compound	symmetry	case	functional	result
trigonal Ti3SeTe5	No. 156	-	mBEEF	N(E) within ~0.2 eV of E_F 0.401 states/eV per atom
orthorhombic Sb4S2SeTe3	No. 44	-	DFT-PBEsol	N(E) within ~0.2 eV of E_F 0.506 states/eV per atom
orthorhombic Sc6FeAg2	No. 38	under biaxial strain of +1.6% in the (010) plane, other dimensions fixed	DFT-PBEsol	N(E) within ~0.2 eV of E_F 1.639 states/eV per atom; E(ε) − E(0) 4.956 meV per atom; mean in-plane stress σ_∥ (positive = tensile) 2.370 GPa
orthorhombic BaPdBi2	No. 63	-	TM	N(E) within ~0.2 eV of E_F 0.354 states/eV per atom
tetragonal Ta5Pd2	No. 139	under uniaxial strain of +3.6% in the [100] direction	WC	N(E) within ~0.2 eV of E_F 0.888 states/eV per atom
monoclinic Ge2BiSbTe6	No. 8	-	mBEEF	N(E) within ~0.2 eV of E_F 0.327 states/eV per atom
cubic PdCo4Ag	No. 216	-	DFT-r2SCAN	N(E) within ~0.2 eV of E_F 0.904 states/eV per atom; spin polarization P close to the Fermi level -69.85 %; largest local magnetic moment (spin contribution) 2.006 μ_B
tetragonal Dy2RePt3Si4	No. 115	-	PBEsol+SOC	N(E) within ~0.2 eV of E_F 1.665 states/eV per atom; largest local magnetic moment (spin contribution) 4.549 μ_B; largest magnitude of the atomic orbital moment μ_L 2.764 μ_B
monoclinic ZrSe3	No. 11	-	DFT (LDA)	N(E) within ~0.2 eV of E_F 0.168 states/eV per atom
tetragonal TiRh	-	under biaxial strain of +2% in the (001) plane, other dimensions fixed	DFT-r2SCAN	N(E) within ~0.2 eV of E_F 1.244 states/eV per atom; average Fermi velocity 3.484 10⁵ m/s; E(ε) − E(0) 14.10 meV per atom; mean in-plane stress σ_∥ (positive = tensile) 7.845 GPa
1T-SiTe2	-	under uniaxial strain of -2.4% in the [1-100] direction	rVV10	N(E) within ~0.2 eV of E_F 0.507 states/eV per atom; average Fermi velocity 5.106 10⁵ m/s; E(ε) − E(0) 3.185 meV per atom; uniaxial tensile stress (negative in compression) -1.244 GPa
IrSn2	Fm-3m	+0.8% biaxial strain in the (001) plane	DFT-r2SCAN	N(E) within ~0.2 eV of E_F 0.409 states/eV per atom; average Fermi velocity 7.951 10⁵ m/s; E(ε) − E(0) 1.275 meV per atom; mean in-plane stress σ_∥ (positive = tensile) 1.299 GPa